Task: estimate the r²SCAN+rVV10 result for SrGeF4 in P4/nmm.
Answer: mean Bader charge (Sr) 1.74 e, mean Bader charge (Ge) 1.51 e and mean Bader charge (F) -0.81 e

Q: What does r2SCAN give for monoclinic Ga₂Pd₄Y₃ in No. 12?
A: The plasma frequency is 3.77 eV, the rms Fermi velocity is 4.07 ×10⁵ m/s, the resistivity times mean free path is 15.6 ×10⁻¹⁶ Ω m², the lowest plasma frequency is 2.47 eV, the highest plasma frequency is 4.75 eV and the resistivity times mean free path along best axis is 10.2 ×10⁻¹⁶ Ω m².

Task: estimate the r2SCAN result for Ti2Ni2Cu2GaAl in P-4m2.
Answer: electrons per atom (filled shells, Ti 3d) 3.0, band centre from the Fermi level (filled shells, Ti 3d) -2.21 eV, electrons per atom (filled shells, Ni 3d) 8.8, band centre from the Fermi level (filled shells, Ni 3d) -2.18 eV, electrons per atom (filled shells, Cu 3d) 9.7 and band centre from the Fermi level (filled shells, Cu 3d) -3.71 eV

Task: estimate the r²SCAN+rVV10 result for monoclinic Ho₂PmK₃Se₆ in No. 12.
Answer: distance to the next valence band 0.00 eV

Q: What does r²SCAN+rVV10 give for tetragonal Cs₂GeBr₂Cl₄ in No. 139?
A: The electron density of states mass is 0.53 m_e, the effective density of conduction states at 300 K is 9.6e+18 per cm³, the distance to the next conduction band is 4.36 eV, the hole mass is 1.9 m_e, the hole density of states mass is 4.6 m_e and the effective density of valence states at 300 K is 2.4e+20 per cm³.

Q: What does r2SCAN give for monoclinic PdIr₃Si₄ in No. 6?
A: The states at the Fermi level per eV per atom of its element (Ir 5d) is 0.26, the states at the Fermi level per eV per atom of its element (Pd 4d) is 0.067 and the states at the Fermi level per eV per atom of its element (Si 3p) is 0.13.

Task: estimate the r²SCAN+rVV10 result for BaLaNi2Sb2 in P-3m1.
Answer: band centre from the Fermi level (filled shells, Ni 3d) -1.22 eV, electrons per atom (filled shells, Sb 5s) 1.6, band centre from the Fermi level (filled shells, Sb 5s) -9.31 eV, electrons per atom (filled shells, Sb 5p) 4.1 and band centre from the Fermi level (filled shells, Sb 5p) -2.63 eV

Task: estimate the r2SCAN result for trigonal CrLiK₂H₆ in No. 164.
Answer: field gradient Vzz (K) 1.78 ×10²¹ V/m², field gradient's asymmetry (K) 0.00, quadrupole coupling size (K) 2.59 MHz, highest NQR line (K) 1.29 MHz, field gradient Vzz (Li) -0.131 ×10²¹ V/m² and field gradient's asymmetry (Li) 0.00

Q: What does r2SCAN give for rhombohedral Co₂Fe₇Sc₃ in No. 166?
A: The volume is 14.1 Å³/atom.

Q: What does r2SCAN give for hexagonal ZnTi₂N in No. 194?
A: The resistivity times mean free path along worst axis is 26.9 ×10⁻¹⁶ Ω m².

Q: What does r2SCAN give for hexagonal Sn₄Hf₅ in No. 193?
A: The absorption of a small sphere in water (400 to 700 nm) is 13 μm²/μm³ and the absorption of a small sphere in water (700 to 1350 nm) is 5.0 μm²/μm³.

Q: What does r2SCAN give for monoclinic GaCaTeO₅ in No. 15?
A: The mean Bader basin volume (Ca) is 12.7 Å³, the mean Bader basin volume (Ga) is 9.1 Å³, the mean Bader basin volume (Te) is 10.9 Å³ and the mean Bader basin volume (O) is 14.9 Å³.